InVPF<sub>6</sub> (P3) | mBJ (remark: doubtful) | average electron effective mass 2.26 m₀
NbCu<sub>3</sub>Se<sub>3</sub>Te (R3m) | WC | average electron effective mass 1.01 m₀
Al<sub>2</sub>S<sub>2</sub>Se (Cc) | r2SCAN+SOC (remark: doubtful) | average electron effective mass 0.54 m₀
BaMoO4 (I41/amd) | PBEsol | average electron effective mass 1.09 m₀
ScYRb<sub>2</sub>S<sub>4</sub> (P2/m) | r²SCAN (remark: doubtful) | average electron effective mass 0.68 m₀
SnZn<sub>2</sub>Se<sub>4</sub> (I-4) | r²SCAN | average electron effective mass 0.15 m₀
TlKO<sub>2</sub> (P-3m1) | mBJ | average electron effective mass 0.48 m₀
CdRb<sub>2</sub>GeSe<sub>4</sub> (I-42m) | MGGAC | average electron effective mass 0.55 m₀
Cu2CdSnS2Se2 (Fmm2) | rMGGAC | average electron effective mass 0.12 m₀
Ag<sub>2</sub>ThSr<sub>2</sub>S<sub>5</sub> (C2/m) | HISS+SOC | average electron effective mass 0.54 m₀
AlGaTe<sub>3</sub> (Cmc2<sub>1</sub>) | r2SCAN+D3(BJ) (remark: doubtful) | average electron effective mass 0.27 m₀
Bi<sub>2</sub>LaLi<sub>2</sub>Na (P-3m1) | PBEsol (remark: doubtful: the gap is so narrow that the bands may be inverted) | average electron effective mass 0.35 m₀